compound	symmetry	case	method	remark	result
AlCu	C2/m	(N$_\text{i}$ + Va$_\text{Cu}$) complex, Cu vacancy at the 4i site, nearest neighbor Al at 2.49 Å, β = 125°	DFT-r2SCAN	not checked against measurements; a lower pair with a displaced host atom isn't counted	formation energy relative to that of N's most stable site (extreme Cu-rich limit, where a native defect costs no energy) 0.68 eV; formation energy relative to that of N's most stable site (extreme Al-rich limit, where a native defect costs no energy) 0.68 eV; formation energy relative to that of N's most stable site (chemical potentials midway between their two extremes) 0.68 eV
CaAl$_{4}$	I4/mmm	rearranged configuration of N initially on the Al site, starting from the Al site at Wyckoff position 4d	DFT-r2SCAN	not checked against measurements; a host atom left its site as it relaxed	formation energy relative to that of N's most stable site (extreme Al-rich limit, where a native defect costs no energy) 0.67 eV; formation energy relative to that of N's most stable site (extreme Ca-rich limit, where a native defect costs no energy) 0.00 eV; formation energy relative to that of N's most stable site (chemical potentials midway between their two extremes) 0.31 eV
RuAl	Pm-3m	interstitial N next to a vacancy of Ru	DFT-r2SCAN	not checked against measurements	formation energy relative to that of N's most stable site (extreme Ru-rich limit, where a native defect costs no energy) 1.69 eV; formation energy relative to that of N's most stable site (extreme Al-rich limit, where a native defect costs no energy) 0.74 eV; formation energy relative to that of N's most stable site (chemical potentials midway between their two extremes) 1.21 eV